Calculated properties

The point defect Ge(Ni) in tetrataenite (NiFe) (dopant: Ge, 12.5%) was studied in r²SCAN, where its density of states within about 0.4 eV of the Fermi level equals 0.570 states/eV per atom, its spin polarisation near the Fermi level equals -46.96 %, its net spin moment of the cell equals 27.07 μB and its largest spin moment on one atom equals 2.916 μB.